First-principles data

At the r²SCAN level, a Ba3Sb2O8(10-11) slab (R-3m) shows a surface formation energy of 0.60 J/m².
According to r²SCAN, BaSiP2O8 (C2/m) has a volume of 12.5 Å³ per atom.